Calculations on the removal of one surface atom as GeH4(g) on Ge(110) bearing one H per top Ge atom, following adsorption of 4.4 H per nm² (lateral cell area of 1.36 nm²) with RPBE//r²SCAN+rVV10 (remark: not checked against measurements; a rebuilt layer, which a real surface needn't reach; an upper bound) yield a removal energy (at the easiest site found, with any ligands taken from the surface) of 0.03 eV.
Calculations on the removal of one surface atom as SiH3(g) on 4H-SiC(000-1) with one H on each top C atom, after adsorbing 6.1 H per nm² (lateral cell area of 0.98 nm²) with HSE06//r²SCAN+rVV10 (remark: not checked against measurements; a rebuilt layer, which a real surface needn't reach; an upper bound; on the hexagonally stacked one of this polytype's two terraces) yield a removal energy (at the easiest site found, with any ligands taken from the surface) of 3.34 eV.
With rev-vdW-DF2//r²SCAN+rVV10, we obtain for the removal of one surface atom as SiCl2(g) on bare 2×2-reconstructed Si(111) containing adatoms and rest atoms, following chlorine adsorption to 11.7 × 10¹⁴ cm⁻² (lateral cell area of 1.53 nm²) (remark: not checked against measurements; a rebuilt layer, which a real surface needn't reach; an upper bound) a removal energy (at the easiest site found, with any ligands taken from the surface) of 0.72 eV.